crystal  space group  case  functional  remark  result
excess Ru atom in non-crystalline Y2O3  -  defect charge +2, ensemble average over cells  r²SCAN+rVV10 on r²SCAN geometries  not checked against measurements; a learned potential made the glass; may be too low, as a lower state was found; a lower path may be missing  activation barrier for moving 10 Å from the ground-state site 3.61 eV
polar orthorhombic Hf0.75Zr0.25O2 (space group 29) with cation-site Mg at 3.12% and compensating O vacancies on 1.56% of the O sublattice  -  fully relaxed (zero stress), one Hf23Zr8MgO63 SQS realization, single ferroelectric domain, Voigt axes 1 ∥ long lattice vector and 3 ∥ P counted from fluorite  r²SCAN+rVV10  -  clamped-ion piezoelectric coefficient e33 0.59 C m⁻²; piezoelectric tensor component e33, internal-displacement contribution -1.89 C m⁻²; unrelaxed-ion elastic constant C33 440 GPa
MoC  P-6m2  Zn on Mo's site  RPBE on r²SCAN geometries  not checked against measurements  solution energy of Zn relative to bulk Zn and bulk Mo 4.10 eV
amorphous In-Ga-Zn oxide (In:Ga:Zn = 2:1:3)  -  O atom (neighbours Zn at 1.88 Å (which has 4 O), Zn at 1.91 Å (4 O), Zn at 1.93 Å (4 O); 2.98 Å from the defect) at an O vacancy (charge 0; the missing O was bonded to 2 In, 1 Ga and 1 Zn; nearest metals In at 2.3 Å, In at 2.4 Å, Zn at 2.5 Å, Ga at 3.0 Å and Zn at 3.2 Å), 1 eV broadening, energy scale calibrated to ZnO's measured peak  r²SCAN with half a core hole  such values missed their lab check; a learned potential made the glass  X-ray absorption onset E_onset at the O K edge (0.25 Mb criterion) 531.51 eV; center of gravity of the O K-edge absorption from 528 to 548 eV 538.72 eV; O K-edge XANES peak energy (peak 1 of 2) 535.4 eV; absorption peak position E_peak at the O K edge (peak 2 of 2) 542.6 eV
Tb-doped monoclinic HfO2 (P21/c) with Tb on 6.25% of cation sites and charge-compensating vacancies on 1.56% of O sites  -  zero external stress, random alloy modelled by one Hf30Tb2O63 SQS  DFT (PBEsol)  not checked against measurements  energy difference from the polar Pca2_1 phase, E − E(Pca2_1) -49.0 meV per formula unit
single N atom on free-standing monolayer hexagonal BN with a one-ring nanopore of six missing atoms, rimmed by 6 atoms each with one H  -  -  r²SCAN+rVV10  not checked against measurements; roughly relaxed, and needn't be a minimum or a saddle  energy with respect to the isolated atom, constrained at the neck of the widest channel 0.70 eV
Zn3MgSe4  P-43m  C_Zn center, ordered alloy, at the chemical-potential limit that minimizes the defect formation energy, μ_C = 0 eV and μ_Zn = -1.67 eV referenced to the elements  r²SCAN with HSE06 band edges  not checked against measurements  defect formation energy ΔHD,q (q = +2, EF = EV) 2.93 eV; defect formation energy ΔHD,q (q = +1, EF = EV) 3.75 eV; defect formation energy ΔHD,q (q = 0, EF = EV) 5.13 eV; defect formation energy ΔHD,q (q = -1, EF = EV) 7.00 eV; defect formation energy ΔHD,q (q = -2, EF = EV) 9.44 eV; defect formation energy ΔHD,q (q = -3, EF = EV) 12.04 eV
fluorinated m-HfO2(001) with 7.6 bridging F/nm²  -  F atom (in ClF2; bonded to Cl; F-Cl 1.65 Å) of reacted ClF3 (split into ClF2 (on O) and F (on Hf)), surface coverage 0.95 nm⁻²  r²SCAN on r²SCAN+rVV10 geometries  one of several forms of this termination; the surface is metastable, as it has a lower form; other products may be lower  atoms-in-molecules (AIM) charge on F in the ground state -0.41 e
dissociative (e,2e) ionization of gas-phase LaCl3(CO) to CO⁺ and neutral LaCl3  -  -  r²SCAN-D4//ωB97X-D3(BJ)  not checked against measurements  thermochemical onset at 0 K 14.32 eV
the gas-phase protolysis WOF3I + HI → WOF2I2 + HF  -  -  transition-state theory with Eckart tunneling on r²SCAN-D4//ωB97X-D3(BJ)  the same calculation in ωB97M-V missed its lab check on rates  log10 of the bimolecular rate constant in cm³/(molecule·s) at 100 °C (high-pressure limit) -20.2; log10 of the bimolecular rate constant in cm³/(molecule·s) at 200 °C (high-pressure limit) -18.9; log10 of the bimolecular rate constant in cm³/(molecule·s) at 300 °C (high-pressure limit) -18.0; log10 of the bimolecular rate constant in cm³/(molecule·s) at 400 °C (high-pressure limit) -17.4
MgZnO2 (Pmc21) with 6.25% of the Mg sites occupied by Ta (1.3×10²¹ cm⁻³)  -  ordered alloy, periodic array of neutral dopants, at the undoped r2SCAN lattice, lowest competing form, site symmetry 1  DFT (r2SCAN)  not checked against measurements  energy relative to the preferred form with site symmetry 1 0.05 eV; mean radius R1 of the first coordination shell of Ta 2.005 angstrom; distance from Ta to its closest neighboring atom 1.894 angstrom; longest first-neighbour distance around the tantalum atom 2.137 angstrom; magnitude of the Ta off-centring from the lattice site 0.30 angstrom; net magnetisation per impurity atom 1 Bohr magnetons
clean AlN(10-10)  -  neutral S atom on N's site, 1.23 nm² cell  r²SCAN+rVV10  this method missed its lab check; the reference's carrier lies at the surface, so it depends on that one's depth  segregation energy, 6th atomic layer → first (top) atomic layer (negative = favourable) -3.26 eV; segregation energy from the 6th to the 2nd atomic layer, negative if favorable -1.03 eV; segregation energy from the sixth atomic layer to the third atomic layer, negative if favourable -0.77 eV; segregation energy from the sixth to the fourth atomic layer, negative if favourable -0.30 eV
cubic zinc-blende GaN with 6.25% of the cations substituted by Mg and 2.08% by Mo  -  zero external stress, random alloy modelled by one Ga44Mg3MoN48 SQS  r²SCAN+rVV10  -  ECN(Ga) 4.0; mean bond distance of Ga to its bonded neighbours 1.945 angstrom; ECN(Mg) 3.9; mean bond distance of Mg to its bonded neighbours 2.038 angstrom; ECN(Mo) 4.0; mean bond distance of Mo to its bonded neighbours 1.866 angstrom
anatase TiO2:Ta (I41/amd) with Ta_Ti on 1.56% of Ti sites, 4.6×10²⁰ cm⁻³  -  periodic dopants in charge state q = 0, undoped lattice parameters from r2SCAN, w/o SOC  TASK on r²SCAN geometries  the same calculation in HSE06 missed its lab check  electron optical mass parallel to c for the rigid-band host at equal carrier concentration 5.26 m_0; free-carrier optical mass for light polarized perpendicular to c (rigid-band host, equal electron concentration) 0.570 m_0
half-reaction [CuF2(H2O)4]⁺(aq) + e⁻ → [CuF2(H2O)4](aq)  -  -  r²SCAN-D4/SMD//B3LYP-D4 with no outer waters and a literature proton hydration energy  the same calculation in ωB97M-V/SMD missed its lab check; the method's mean absolute error on like measurements is 0.26 V  standard-state reduction potential referenced to SHE 1.93 V
amorphous SiO2 slab terminated with OH at an areal density of 4.1 nm⁻²  -  etch step (*O)3SiF + HF(g) + iPrOH(g) → (*O)2SiF2 + *OH + CH3(CH(CH3)(OH))(g) (HF breaking the Si-O back bond, with iPrOH as the proton's relay), Si site with initial bond lengths Si-F 1.58 Å and Si-O 1.60, 1.61, 1.63 Å, breaking the 1.61 Å bond, 1.45 nm² cell  rev-vdW-DF2//r²SCAN+rVV10  not checked against measurements; one patch of a glass that a learned potential made; one site of one small amorphous model; the reference surface relaxed to a lower form; the surface is metastable, as it has a lower form  pre-reaction coadsorption energy of the two molecules (negative values indicate binding) -1.45 eV
interstitial N in the subsurface of Al-terminated θ-CuAl2(001)  -  4 N adatoms per cell (5.5 nm⁻²), the most weakly bound one moved to its preferred site between 2.15 and 5 Å deep while the rest remain adsorbed  rev-vdW-DF2  -  N z-coordinate relative to the top atoms of the clean slab (positive towards vacuum) -3.46 angstrom; minimum N–Al interatomic distance 1.89 angstrom; d(N–N) to the nearest other atom of the adlayer 4.51 angstrom; Bader net atomic charge Q(N) -2.36 e
reaction Hf(NH2)CpCl3* → Hf(NH2)CpCl2* + Cl* on Hf/N-terminated HfN(100)  -  -  RPBE//rev-vdW-DF2  this method puts whole depositions too far uphill  ΔEr (each adsorbed species calculated separately) -0.40 eV
amorphous indium gallium zinc oxide with an atomic ratio of In:Ga:Zn = 2:2:1  -  hydroxyl's H at interstitial H (charge -1; with two electrons trapped on metals)  HSE06 on r²SCAN geometries  such values missed their lab check, which had only other elements; a learned potential made the glass; some sites may ionize in a larger cell; some sites aren't minima in HSE06; some sites include a lasting rearrangement of the glass; most sites are probably less stable than at charge +1  arithmetic mean of the ²H C_Q magnitudes at 33 sites 0.239 MHz; smallest absolute ²H quadrupole coupling constant C_Q among 33 sites 0.115 MHz; ²H C_Q magnitude (max. of 33 sites) 0.313 MHz; spread (1 s.d.) in the absolute value of the nuclear quadrupole coupling constant C_Q of ²H among 33 sites 0.044 MHz; mean abs(C_Q) of ²H over 5 sites where the attached O is coordinated by 2 In 0.254 MHz
(112) titanium nitride surface  Fm-3m  unreconstructed, vicinal to (111) with Ti termination, second-lowest PBEsol edge termination at midpoint chemical potentials, Ti the least coordinated atom (3 neighbours), edge N-rich by 0.33 atoms per period relative to crystal and terraces  LDA on rescaled PBEsol geometries  not checked against measurements  surface energy per unit area (chemical potentials midway between the pure elements' limits) 3.68 J/m2
single Zn adatom on diamond(111) passivated by one H per top-layer C atom  -  -  r²SCAN+rVV10  -  distance to the closest H atom at the energetically most favorable site 2.97 angstrom; Δz from the clean surface's topmost atom, at the most stable binding site 2.60 angstrom; atoms-in-molecules (AIM) charge at the lowest-energy site 0.01 e; absolute value of the Hirshfeld-projected spin moment on the adatom, most stable site 0.00 Bohr magnetons
ligand-exchange pathway from Al(C2H5)(CH3)Cl + Zn(C2H5)2 to Al(C2H5)2Cl + Zn(C2H5)(CH3) in the gas phase  -  -  transition-state theory with Eckart tunneling on PW6B95-D3(BJ)//ωB97X-D3(BJ)  not checked against measurements; overstated, as the saddle lies below the reactants  log10 of the bimolecular rate constant in cm³/(molecule·s) at 100 °C (high-pressure limit) -9.8; log10 of the bimolecular rate constant in cm³/(molecule·s) at 200 °C (high-pressure limit) -10.1; log10 of the bimolecular rate constant in cm³/(molecule·s) at 300 °C (high-pressure limit) -10.9; log10 of the bimolecular rate constant in cm³/(molecule·s) at 400 °C (high-pressure limit) -11.6
α-In2Se3-type monolayer of Al2Se3 at the transition state of uniform reversal with its dipole opposite to the polar form's  -  fourfold-coordinated metal beneath, sixfold above, external out-of-plane field D/ε0, positive upward, fixed geometry  DFT (PBEsol)  not checked against measurements  ΔE relative to the polar state at -2 V/nm 106.68 meV per 5-atom cell; ΔE relative to the polar state at -1 V/nm 86.97 meV per 5-atom cell; ΔE relative to the polar state at -0.4 V/nm 75.18 meV per 5-atom cell; ΔE relative to the polar state at 0 V/nm 67.32 meV per 5-atom cell; ΔE relative to the polar state at 0.4 V/nm 59.48 meV per 5-atom cell; ΔE relative to the polar state at 1 V/nm 47.74 meV per 5-atom cell
O_i point defect near the interface of a-Al2O3 on a-InGaZn4O7  -  0.7 Å into the amorphous Al2O3 from interface 1, bonded to 1 Al + 3 Zn at charge +1, bonded to 1 Al + 1 Ga + 1 Zn at charge -2  hybrid DFT (HSE06)  one site in one model; the defect moves or rebonds away from this site; not converged with the cell's size; this method missed its lab check  effective Hubbard correlation energy U of the defect at charge -1 -0.33 eV